Calculated properties

Formula & Symmetry & Theory & Result & expt. \\
\hline
Hf$_{4}$Pb$_{2}$C$_{3}$ & P-3m1 & r²SCAN & ΔH$_{f}$ -0.77 eV/atom & - \\
Mn$_{2}$FeNi$_{4}$Cd$_{4}$ & P4/mmm & r²SCAN & volume per atom 16.2 Å³ per atom & - \\
GaAsO$_{4}$ & P2$_{1}$/c & r2SCAN+rVV10 & ΔH$_{f}$ -1.71 eV/atom & GaAsO4 (P3121): formation enthalpy = -240.6 kcal/mol, or -1.739 eV/atom (298 K) \\
Ce$_{2}$ZrO$_{6}$ & C2/c & HSE06 & theoretical E$_{g}$^dir 3.70 eV & - \\
hexagonal La$_{2}$O$_{3}$ & - & r²SCAN & density 6.58 g/cm3; signed distance to the hull of all other phases (positive above) -446 meV per atom; atomization energy per atom 6.96 eV/atom & density = 6500 kg/m³, cohesive energy = 6.98 eV per atom (atomization enthalpy at 298 K, from measured heats, thermochemical cycle) \\
SbTeSe4 & P2/m & r2SCAN+D4 & density 5.76 g/cm3; signed distance to the hull of all other phases (positive above) 44 meV per atom; Fermi-level density of states 0.40 per eV per atom & - \\
Sr2Ta2O7 & Cmc21 & r²SCAN & density 7.00 g/cm3; signed distance to the hull of all other phases (positive above) -11 meV per atom; atomization energy per atom 6.91 eV/atom & - \\
(10-11)-oriented TaIr$_{7}$ surface & P-6m2 & r²SCAN & surface energy γ 2.78 J/m2 & - \\